## Ge2CdZnO4 (Cm, no. 8)
DFT-PBE results
calculated lowest direct band-gap energy E_dir: 1.438 eV

## Al3P2As (I-4m2, no. 119)
PBE0 results
calculated lowest direct band-gap energy E_dir: 3.283 eV

## Mo2S3Se (P3m1)
GW (G0W0@PBE) results
calculated lowest direct band-gap energy E_dir: 1.741 eV

## cubic perovskite BaZrO3, +0.8% uniaxial strain along [111]
GW (G0W0@LDA) results
calculated lowest direct band-gap energy E_dir: 5.108 eV
observed: unstrained BaZrO3 (cubic perovskite, Pm-3m): smallest direct gap = 5.3 eV (Γ-Γ)

## SnSi5C6 (P3m1), -2% uniaxial strain along [1-100]
HSE06@PBE results
calculated lowest direct band-gap energy E_dir: 3.309 eV

## MgCdZn8Se10 (P3m1, no. 156)
HSE06@PBE results
calculated lowest direct band-gap energy E_dir: 1.902 eV

## Ba3ZrTi2O9 (Amm2, no. 38)
DFT-PBEsol results
calculated lowest direct band-gap energy E_dir: 2.616 eV

## Al5PAs4 (R3m, no. 160), -0.5% biaxial strain in the (0001) plane
vdW-DF-cx results
calculated lowest direct band-gap energy E_dir: 2.127 eV

## La2YAlO6 (Amm2, no. 38)
B3LYP results
calculated lowest direct band-gap energy E_dir: 4.974 eV

## GeSSe, ultrathin sheet
BLYP results
remark: doubtful: the gap is so narrow that the bands may be crossed or inverted
calculated lowest direct band-gap energy E_dir: 0.685 eV

## In2Ga2Se3Te (P3m1), -1.6% biaxial strain in the (0001) plane
r2SCAN+D3(BJ) results
calculated lowest direct band-gap energy E_dir: 0.980 eV

## In4Se3S (R3m, no. 160), at 4 GPa
DFT-HSE06 results
calculated lowest direct band-gap energy E_dir: 1.066 eV